DFT results

La on Ti's site in a stack of monoclinic HfO2(001) between Ti3AlC(001) electrodes, in the electrode's outer plane at interface 1, at a site bonded to 4 Al + 1 C + 1 O, 7.5×10¹³ per cm² by r²SCAN (remark: one site in one model; only its sign was checked against measurements) => change in n-type Schottky barrier height, ΔSBH_n (positive with rising EWF) 0.11 eV
interstitial H in a stack of orthorhombic Hf0.5Zr0.5O2 between TiN(111) electrodes, electrode side of interface 1, 2.6 Å from the interface, 6.3×10¹³ /cm² by r²SCAN (remark: one site in one model; the oxide holds a little charge at the Fermi level; only its sign was checked against measurements) => change in n-type Schottky barrier height, ΔSBH_n (positive with rising EWF) -0.01 eV
Al_Zr in the TiN(001)/m-ZrO2(010)/TiN(001) stack, distance to the outermost electrode plane 2.4 Å, interface 1, neighbours: 1 N, 6 O, sheet density 9.2×10¹³ cm⁻² by r²SCAN (remark: one site in one model; only its sign was checked against measurements) => change in n-type Schottky barrier height, ΔSBH_n (positive with rising EWF) 0.13 eV
N on O's site in a stack of monoclinic HfO2(001) between TaN(001) electrodes, 2.1 Å from the electrode's outer plane at interface 1, at a site bonded to 2 Hf + 1 Ta, 7.5×10¹³ per cm² by r²SCAN (remark: one site in one model; includes a wider rearrangement of the stack; only its sign was checked against measurements) => change in n-type Schottky barrier height, ΔSBH_n (positive with rising EWF) -0.29 eV
interstitial H in a stack of amorphous HfO2 between TiN(001) electrodes with 5.2 more O per nm², 2.4 Å from the electrode's outer plane at interface 1, 8.6×10¹³ per cm² by HSE06 (remark: one site in one model; only its sign was checked against measurements) => change in n-type Schottky barrier height, ΔSBH_n (positive with rising EWF) -0.09 eV
interstitial N atom in a stack of amorphous SiO2 between two W(110) electrodes, with 1.8 excess O atoms per nm², N = 8.8×10¹³ cm⁻², 1.3 Å from the electrode's outermost plane at interface 1 by LAK (remark: one site in one model; only its sign was checked against measurements) => change in n-type Schottky barrier height, ΔSBH_n (positive with rising EWF) 0.15 eV
C substituting for O in a stack of amorphous Al2O3 sandwiched between W(110) electrodes, with 6.2 nm⁻² of excess O, distance to the outermost electrode plane 1.2 Å, interface 1, neighbours: 1 Al, 3 W, sheet density 8.8×10¹³ cm⁻² by LAK (remark: one site in one model; only its sign was checked against measurements) => change in n-type Schottky barrier height, ΔSBH_n (positive with rising EWF) 0.22 eV
O on N's site in a stack of amorphous HfO2 and amorphous SiO2 between TiN(001) electrodes with 1.7 more O per nm², 4.2 Å inside the electrode from interface 1 (with the amorphous HfO2), at a site bonded to 6 Ti, 8.6×10¹³ per cm² by HSE06 (remark: one site in one model; only its sign was checked against measurements) => change in n-type Schottky barrier height, ΔSBH_n (positive with rising EWF) -0.01 eV